{"compound": "Ruddlesden-Popper Ba2ZrO4", "space_group": "I4/mmm", "method": "SOGGA", "remark": "without LO-TO splitting", "highest optical phonon frequency at Γ [cm⁻¹]": 535}
{"compound": "HfZrS2Te2", "space_group": "P3m1", "method": "rVV10", "near-Fermi-level density of states (DOS, window half-width ≈ 0.2 eV) [states/eV per atom]": 0.217, "G_Hill [GPa]": 15.39, "Hill-averaged Young's modulus [GPa]": 39.71, "C11 [GPa]": 88.28, "C12 [GPa]": 21.99, "C13 [GPa]": 14.33}